Simulation summary

Crystal & Symmetry & Functional & Lowest optical phonon frequency at Γ (imaginary shown as negative) [cm-1] \\
\hline
LiScCu$_4$ & F$\bar{4}$3m & PET-OMAD-S (machine-learned potential) & 108.9 \\